First-principles data

Compound & Space group & System & Functional & Remark & Pairing energy (positive = bound) for E$_{F}$ at midgap [eV] \\
\hline
alpha-quartz SiO2 & P3221 & Mg on Si's site next to Mg on Si's site & HSE06 & Mg_Si–Mg_Si can rearrange into a lower defect & -0.25 \\